{"formula": "Mo10B4AsP", "sg": "I422", "xc": "WC", "mean density of states in a window of roughly ±0.4 eV centred on EF [states/eV per atom]": 0.683}
{"formula": "Pd9Cu2Bi", "sg": "P4/mmm", "xc": "HSE", "mean density of states in a window of roughly ±0.4 eV centred on EF [states/eV per atom]": 0.514}
{"formula": "orthorhombic Ge2 In1 Sr5", "sg": "Fmmm", "case": "neutral Sr monovacancy (14-fold site), 32-atom cell", "xc": "GGA-PBEsol", "mean density of states in a window of roughly ±0.4 eV centred on EF [states/eV per atom]": 0.829}
{"formula": "hexagonal Ca2 Cu1 P2 Pd1", "sg": "P-6m2", "xc": "optB88-vdW", "mean density of states in a window of roughly ±0.4 eV centred on EF [states/eV per atom]": 0.346}
{"formula": "tetragonal Co2 Cr1 W1", "sg": "P4/mmm", "xc": "r²SCAN", "mean density of states in a window of roughly ±0.4 eV centred on EF [states/eV per atom]": 0.780}
{"formula": "tetragonal As1 Mg1 Pt5", "sg": "P4/mmm", "case": "Sb-for-As substitution, 1 in 4", "xc": "GGA-PBEsol", "mean density of states in a window of roughly ±0.4 eV centred on EF [states/eV per atom]": 0.446}
{"formula": "MnFe4Co3", "sg": "R-3m", "case": "Li substituting for Mn, 1 in 4", "xc": "GGA-PBEsol", "mean density of states in a window of roughly ±0.4 eV centred on EF [states/eV per atom]": 0.792, "DOS spin polarization near EF [%]": 15.50, "net spin magnetic moment per cell [μ_B]": 65.5, "largest on-site spin moment [μ_B]": 2.666}
{"formula": "tetragonal Cu1 V1 Zn6", "sg": "P4/mmm", "xc": "optB88-vdW", "mean density of states in a window of roughly ±0.4 eV centred on EF [states/eV per atom]": 0.441}
{"formula": "tetragonal Ni1 Pt1 Rh1 W1", "sg": "I-4m2", "case": "Zn-for-Pt substitution, 1 in 8", "xc": "HSEsol", "mean density of states in a window of roughly ±0.4 eV centred on EF [states/eV per atom]": 0.410}
{"formula": "Mn2SiGe3", "sg": "Amm2", "xc": "LDA", "remark": "not the ground state", "mean density of states in a window of roughly ±0.4 eV centred on EF [states/eV per atom]": 0.467, "DOS spin polarization near EF [%]": 53.01, "largest on-site spin moment [μ_B]": 1.052, "magnetocrystalline anisotropy energy E_MCA (positive favors an easy axis) [meV per atom]": 0.011, "magnetocrystalline anisotropy energy density (positive for an easy axis) [MJ/m³]": 0.143, "orbital part of the moment on the most strongly magnetic element [μ_B]": 0.004}
{"formula": "monoclinic Cu2 Pd1 Sc8", "sg": "C2/m", "case": "neutral Cu monovacancy, 33-atom cell", "xc": "GGA-PBEsol", "mean density of states in a window of roughly ±0.4 eV centred on EF [states/eV per atom]": 1.075}
{"formula": "tetragonal Al1 Ca1 Ge1 Pt2", "sg": "P4/nmm", "xc": "HSE12s", "mean density of states in a window of roughly ±0.4 eV centred on EF [states/eV per atom]": 0.449}
{"formula": "hexagonal Ag2 Au3 In3", "sg": "P63/mcm", "xc": "HSE", "mean density of states in a window of roughly ±0.4 eV centred on EF [states/eV per atom]": 0.236}
{"formula": "Hf5Si3", "sg": "P63/mcm", "case": "Sb substituting for Hf (15-fold site), 1 in 20", "xc": "r2SCAN+SOC", "mean density of states in a window of roughly ±0.4 eV centred on EF [states/eV per atom]": 0.536}
{"formula": "orthorhombic Ge2 Sb1 Zr5", "sg": "Fmmm", "case": "neutral antisite Sb on the Ge sublattice, 32-atom cell", "xc": "HSE", "mean density of states in a window of roughly ±0.4 eV centred on EF [states/eV per atom]": 0.636}
{"formula": "hexagonal Mg14 Si1 Zn1", "sg": "P-6m2", "case": "neutral Mg monovacancy (next to 10 Mg and 2 Zn), 32-atom cell", "xc": "HSE", "mean density of states in a window of roughly ±0.4 eV centred on EF [states/eV per atom]": 0.343}
{"formula": "monoclinic Ge1 In2 Sn1 Te4", "sg": "P2/m", "xc": "SCAN+rVV10", "mean density of states in a window of roughly ±0.4 eV centred on EF [states/eV per atom]": 0.397}
{"formula": "Zr3Ta2C5", "sg": "C2/m", "case": "W substituting for Ta, 1 in 6", "xc": "HSEsol+SOC", "mean density of states in a window of roughly ±0.4 eV centred on EF [states/eV per atom]": 0.230}
{"formula": "Ba2Pd3AgIn4", "sg": "C222", "xc": "GGA-PBEsol", "mean density of states in a window of roughly ±0.4 eV centred on EF [states/eV per atom]": 0.599}
{"formula": "tetragonal Al2 La1 Sc1", "sg": "P4/mmm", "xc": "r²SCAN", "mean density of states in a window of roughly ±0.4 eV centred on EF [states/eV per atom]": 0.570}
{"formula": "tetragonal Ba1 Ga3 Pt1", "sg": "I4mm", "xc": "HSE12", "mean density of states in a window of roughly ±0.4 eV centred on EF [states/eV per atom]": 0.382}
{"formula": "Nb2Ni3Si Laves phase", "xc": "vdW-DF3-opt2", "mean density of states in a window of roughly ±0.4 eV centred on EF [states/eV per atom]": 1.274}
{"formula": "Cu2GeTe3", "sg": "Cm", "case": "Mg substituting for Cu, 1 in 10", "xc": "LDA", "mean density of states in a window of roughly ±0.4 eV centred on EF [states/eV per atom]": 0.268}
{"formula": "orthorhombic In1 Nb12 Sb3", "sg": "Pmmm", "case": "neutral C interstitial, 32-atom cell", "xc": "GGA-PBEsol", "remark": "doubtful: the average over energy may be far from the value at the Fermi level itself, and can even change the other way", "mean density of states in a window of roughly ±0.4 eV centred on EF [states/eV per atom]": 0.711}
{"formula": "tetragonal Ni3 Ru1 Ti4", "sg": "P4/mmm", "case": "Co-for-Ru substitution, 1 in 4", "xc": "HSE", "mean density of states in a window of roughly ±0.4 eV centred on EF [states/eV per atom]": 0.695}
{"formula": "La4RuCu3", "sg": "Pmm2", "xc": "r²SCAN", "mean density of states in a window of roughly ±0.4 eV centred on EF [states/eV per atom]": 0.798}
{"formula": "rhombohedral N3 Nb2 Zr1", "sg": "R32", "case": "neutral antisite Nb on the Zr sublattice, 48-atom cell", "xc": "HSE12", "mean density of states in a window of roughly ±0.4 eV centred on EF [states/eV per atom]": 0.240}
{"formula": "orthorhombic Ca1 Ni1 Sr3", "sg": "Fmm2", "xc": "optB86b-vdW", "mean density of states in a window of roughly ±0.4 eV centred on EF [states/eV per atom]": 0.701}
{"formula": "Zr2WMoS8", "sg": "Pmm2", "case": "Se substituting for S (next to 2 Mo and 1 Zr), 1 in 16", "xc": "HSE06+D3(BJ)", "mean density of states in a window of roughly ±0.4 eV centred on EF [states/eV per atom]": 0.301}
{"formula": "hexagonal Hf2 Mo1 N3", "sg": "P-6m2", "case": "O-for-N substitution (site 3 of 3), 1 in 24", "xc": "GGA-PBEsol", "mean density of states in a window of roughly ±0.4 eV centred on EF [states/eV per atom]": 0.512}
{"formula": "tetragonal Hf5 Pt3", "sg": "I4/mcm", "case": "neutral Hf monovacancy (4-fold site), 32-atom cell", "xc": "GGA-PBEsol", "mean density of states in a window of roughly ±0.4 eV centred on EF [states/eV per atom]": 1.047}
{"formula": "A15 Mo3Ge", "sg": "Pm-3n", "case": "Cu-for-Ge substitution, 1 in 8", "xc": "r²SCAN", "mean density of states in a window of roughly ±0.4 eV centred on EF [states/eV per atom]": 0.470}